[r²SCAN] CaY3H8 in Pm-3m: first-stage gravimetric H2 release capacity = 0.64 %
[GGA-PBEsol] Ti4MoAl in P3m1: density ρ = 5.52 g cm⁻³, energy above the lowest-energy combination of other phases = 75 meV atom⁻¹, density of states at the Fermi level = 0.95 per eV per atom
[r²SCAN] VNiC in Pma2: calculated bandgap = 0.00 eV
[r²SCAN] Ti3W6Co in P4/mmm, (110) surface: γ_surf = 2.99 J/m^2